- TiCoAg [I4mm, no. 107]: HSE12s (remark: doubtful: differences from other cells or methods may come from unequal k-meshes, smearings or other settings; without LO-TO splitting) highest optical phonon frequency at Γ 271 1/cm
- B3GaP4 [P3m1, no. 156]: DFT-HSE06 (remark: without LO-TO splitting) highest optical phonon frequency at Γ 790 1/cm
- Ir2Al2Ge [P-3m1, no. 164]: MACE-MPA-0 (machine-learned potential) (remark: without LO-TO splitting) highest optical phonon frequency at Γ 294 1/cm
- Hg3Se2Te [Imm2]: optB88-vdW (remark: without LO-TO splitting) highest optical phonon frequency at Γ 162 1/cm